When Cd₂Zn₃S₃Se₂ in R3m is calculated with LDA, the electron band mass is 0.11 m_0.

When a two-dimensional crystal of GaSe in C2/m (3L) is calculated with LDA, the electron band mass is 0.36 m_0.

When ScIn₃Si₄O₁₄ in C2 is calculated with GGA-PBE, the electron band mass is 0.42 m_0.

When spinel HgIn₂S₄ is calculated with SCAN, the electron band mass is 0.07 m_0.

We ran LDA on BiNbO4 in Pmn21 (remark: doubtful) and found that its electron band mass is 1.02 m_0.

We ran GLLB-SC on HfZrS₄ in P2/m (remark: doubtful) and found that its electron band mass is 0.63 m_0.

We ran GGA-PBEsol on Li₂PtH₄ in I4/mmm and found that its electron band mass is 0.36 m_0.

When Ti₂GeSiO₈ in C2 is calculated with r²SCAN, the electron band mass is 3.90 m_0.

We ran GGA-PBE on ScInN₂ in Pmmn and found that its electron band mass is 0.22 m_0.

When Sn₂Si₂SSe₇ in P1 is calculated with r2SCAN+D3(BJ), the electron band mass is 0.86 m_0.

When a sheet of Hf2ZrS6 in C2/m (1 layer) is calculated with vdW-DF-cx (remark: doubtful), the electron band mass is 0.44 m_0.

We ran r2SCAN+rVV10 on W3MoSe4TeS3 in Pm (remark: doubtful) and found that its electron band mass is 0.64 m_0.